Compound, Case, Theory, Remark, net Bader charge of the oxygen atom in the ground state [e], "net Bader charge of the core-ionized oxygen atom, core-hole charge included [e]"
α-cristobalite SiO2(101) with 4.9 single silanols per nm², "surface O atom (bonded to H and Si, and to Hf of the adsorbate; 0.2 Å below the adsorbate-free surface's top heavy atom) beside the adsorbed product of the step Al-O-H* + HfCl4 → Al-O-HfCl3* + HCl (earlier: AlMe3 monomer binds at O-H and loses Me as CH4, then H2O replaces the grafted group's Me with OH, releasing CH4 (twice)), coverage 0.61 per nm²", r²SCAN on r²SCAN+rVV10 geometries, the product may have lower forms, -1.49, -1.07
"hydroxylated monoclinic HfO2(-111), with 2.3 terminal OH and 2.3 bridging OH per nm²", "surface O atom (bonded to Mo of the adsorbate; accepting an H bond from O; 0.7 Å above the adsorbate-free surface's top heavy atom) beside the adsorbed product of the step O-H* + MoOCl4 → O-MoOCl3* + HCl, coverage 0.76 per nm²", r²SCAN on r²SCAN+rVV10 geometries, the product may have lower forms, -0.85, -0.59
"hydroxylated α-Al2O3(0001), with 5.1 terminal OH and 5.1 bridging OH per nm²", surface O atom (bonded to 3 Al; 2.4 Å below the surface's top heavy atom; one of 14 alike), r²SCAN on r²SCAN+rVV10 geometries, -, -1.65, -0.92